At the r2SCAN meta-GGA level, MnB2 [P63/mmc] (on the lattice of WB2) (remark: without LO-TO splitting) shows a top zone-centre optical mode of 743 cm^-1.

At the v2-sregTM level, RuCoPbO6 [P312] shows a net spin moment of 0.13 μB per atom.

According to r2SCAN+D3(BJ), MgBi2F12 [P-1] has a cell volume per atom of 13.5 A^3/atom.

At the WC level, BaSrAg2S2Se [Cm] shows a cell volume per atom of 25.9 A^3/atom.